Simulation summary

[PBEsol] gallium(III) nitride, Mn_Ga, 1 in 18: lattice parameter a = 3.182 Å, c = 5.192 Å, average distance from the dopant site to its 4 nearest neighbors = 1.961 Å, ΔV/V (per-atom volumes) = 0.115 %
[r²SCAN] Sc₂In₂GaN₅ (space group Cm), O_N (site 4 of 5), 1 in 15: lattice parameter a = 10.60 Å, lattice parameter b = 3.209 Å, c = 7.852 Å, average distance from the dopant site to its 6 nearest neighbors = 2.333 Å, ΔV/V (per-atom volumes) = 0.847 %
[LDA] PtNiSi₂ (space group Pmc2₁): lattice parameter a = 3.425 Å, lattice parameter b = 5.751 Å, c = 5.339 Å, mass density = 9.787 g/cm3, avg. NN distance r_NN = 2.304 Å, minimum atomic pair distance r_min = 2.280 Å
[PBEsol] Hf₂Zr₃NbN₆ (space group P3m1): lattice parameter a = 3.113 Å, c = 16.32 Å
[PBE] wurtzite zinc(II) selenide: lattice parameter a = 4.050 Å, c = 6.652 Å [experimental value: a = 3.98, c = 6.53 Å (wurtzite)]
[PBEsol] Pb₂SnTiO₆ (space group P4mm): lattice parameter a = 5.615 Å, c = 4.176 Å
[PBE] iron (space group I4/mmm), Al_Fe, 1 in 32: lattice parameter a = 2.425 Å, c = 3.695 Å, average distance from the dopant site to its 12 nearest neighbors = 2.538 Å, ΔV/V (per-atom volumes) = 1.039 %
[PBEsol] Al₆SbP₂As₃ (space group P31m): lattice parameter a = 6.942 Å, c = 6.586 Å, mass density = 3.445 g/cm3, avg. NN distance r_NN = 2.426 Å, minimum atomic pair distance r_min = 2.372 Å